Within Stillinger-Weber (force field), ordered ZnSe0.5S0.5 (Cm) is found to have an energy of mixing from ZnS and ZnSe in the P63mc structure of 7.629 meV/atom.